DFT results

Compound, System, Functional, Remark, Quadrupole coupling C_Q of ¹¹⁵In [MHz], Field-gradient asymmetry η
amorphous In-Zn mixed oxide with a molar In-to-Zn ratio of 5:1, "In atom (bonded to 5 O; 3.64 Å from the defect) at an O vacancy (charge +2; the missing O was bonded to 3 In; nearest metals In at 1.9 Å, In at 2.1 Å, In at 3.0 Å, In at 3.6 Å and In at 3.7 Å)", r²SCAN, "such values missed their lab check, which had only other elements; a learned potential made the glass; includes a lasting rearrangement of the glass", 326, 0.33